MgBeC2N4 in C222 was studied in HSE06 (remark: doubtful: it includes the strain energy of another functional's geometry), where its energy relative to the composition-weighted average of BeCN2 and MgCN2 in their I-4m2 forms equals -0.793 meV/atom.